{"formula": "Ti3Cr3SbAs2", "sg": "P-62m, #189", "xc": "DFT (r2SCAN)", "volume [Å³/atom]": 16}
{"formula": "MgMnNi6", "sg": "Fm-3m, #225", "xc": "DFT (r2SCAN)", "density [g/cm³]": 7.88, "cohesive energy [eV/atom]": 4.22, "states at Fermi level [per eV per atom]": 0.495}
{"formula": "Sr2NiCoN2", "sg": "P42/mnm", "xc": "DFT (r2SCAN)", "volume [Å³/atom]": 17}
{"formula": "Ac3FeSb6", "sg": "C222, #21", "xc": "DFT (r2SCAN)", "density [g/cm³]": 7.61, "energy above competing phases [meV/atom]": 57, "cohesive energy [eV/atom]": 3.90, "states at Fermi level [per eV per atom]": 0.34}